Calculated properties

At the HSEsol level, hexagonal intermetallic Y3FeAl3Sn2(10-10) surface (P-62m, No. 189) (6.2 Å thin film) shows a work function of 3.80 eV.
According to LDA, a 2D slab of monoclinic titanium tin selenide TiSnSe4 (C2/m, No. 12) (1-layer-thick film) (remark: doubtful: the cells may differ in a second way, such as a distortion that only some of them made, so their differences needn't come from the stated change) has a work function of 6.01 eV.
According to HSE06, tetragonal intermetallic Ir2PdGa3(110) surface (P4/mmm, No. 123) (6.2 Å thin film) has a work function of 4.81 eV.
According to r²SCAN+D3(BJ), the (101) surface of CaLa2Cu2O6 (I4/mmm) (7.4 Å film) has a work function of 4.25 eV.
At the r2SCAN level, the (001) surface of Ti4CSb2 (I4/mmm) (14.0 Å film) shows a work function of 3.70 eV.
According to TM, monoclinic intermetallic HfPd2Au6(100) surface (C2/m, No. 12) (11.7 Å thin film) has a work function of 4.61 eV.
According to vdW-DF3-opt1, hexagonal intermetallic Ru3Co(10-10) surface (P6_3/mmc, No. 194) (4.6 Å thin film) has a work function of 5.16 eV.
At the r2SCAN level, the (101) surface of Sc5RhPd4 (P4/mmm) (12.8 Å film) shows a work function of 3.55 eV.